{"compound": "bare Si(100) in the p(2×2) buckled-dimer reconstruction", "system": "surface Si atom (bonded to 3 Si, and to F of the adsorbate; 0.3 Å below the adsorbate-free surface's top heavy atom; one of 2 alike) beside reacted XeF2 (split into Xe (with no bond to the surface) and 2 × F (on Si)), surface coverage 0.85 nm⁻²", "method": "r2SCAN+rVV10", "remark": "other products may be lower", "d_min(Si–Si) [Å]": 2.36, "max. Si-Si bond distance [Å]": 2.41, "r(Si_surf–F_ads) [Å]": 1.61}